Computed values

amorphous LaAlO3, reaction Al-O + H2S → Al-SH + H-O of one molecule with one Al-O bond, at one 1.73 Å bond picked for a low transition state, with the attacked Al bonded to 4 O, and the leaving O to 2 Al and 1 La at angles of 114° and 138° to the bond; rev-vdW-DF2 on r²SCAN+rVV10 geometries (remark: not checked against measurements; a learned potential made the glass; other bonds change too; the search is unsure in glasses with a metal; includes a lasting rearrangement of the glass); energy of the molecular precursor state relative to the gas-phase molecule plus the empty glass 1.08 eV